Computed values

Formula & Space group & Functional & Result \\
\hline
C3H5N9O3 & P21 & r2SCAN + spin-orbit coupling & valence-band spin splitting 2 meV; conduction band spin-splitting energy 1 meV \\
ordered PbI1.5Br0.5 & P63mc & r2SCAN + spin-orbit coupling & valence-band spin splitting 3 meV; k-linear spin-splitting coefficient of the valence band 0.11 eV Å; conduction band spin-splitting energy 16 meV; spin-splitting parameter α of the conduction band 0.46 eV Å \\
C10H18OS4 & P21 & r2SCAN + spin-orbit coupling & valence-band spin splitting 0.00 meV; conduction band spin-splitting energy 0.00 meV \\
PtS & P42/m & r2SCAN + spin-orbit coupling & valence-band spin splitting 0.00 meV; k-linear spin-splitting coefficient of the valence band 0.00 eV Å; conduction band spin-splitting energy 0.00 meV; spin-splitting parameter α of the conduction band 0.00 eV Å \\